DFT results

1. Cs2PbTa6Cl18 (cesium lead tantalum chloride) (R-3): r²SCAN incompressibility 22 GPa
2. Heusler LuNi2Sn (Fm-3m): r²SCAN incompressibility 132 GPa
3. SrCaMgSbP (Cmc21): r²SCAN+rVV10 incompressibility 45 GPa
4. CdBeTe2 (cadmium beryllium telluride) (P-4m2): r²SCAN+rVV10 incompressibility 50 GPa